DFT results

Task: estimate the rev-vdW-DF2 result for MoBr<sub>4</sub>* → MoBr<sub>3</sub>* + Br* on Mo(110) precovered with 10.7 O/nm² (cell cross-section 1.12 nm^2) (remark: the layer has a lower arrangement that the search missed; the layer rearranges into a higher form than its reference, and a lower one may exist).
Answer: stretched Mo-Br bond length in the TS geometry (bond breaking) 2.77 angstrom, ν‡ (magnitude of the imaginary frequency, fixed slab) 26 cm^-1, net charge on the adsorbate at the saddle point (Bader partitioning) -0.40 e and E<sub>ZPE</sub>(TS) − E<sub>ZPE</sub>(IS) -0.01 eV

Task: estimate the rev-vdW-DF2 result for the reaction MoOBr4* → MoOBr3* + Br* on Si-terminated Mo5Si3(110).
Answer: stretched Mo-Br bond length in the TS geometry (bond breaking) 3.16 angstrom, ν‡ (magnitude of the imaginary frequency, fixed slab) 61 cm^-1, net charge on the adsorbate at the saddle point (Bader partitioning) -1.97 e and E<sub>ZPE</sub>(TS) − E<sub>ZPE</sub>(IS) -0.01 eV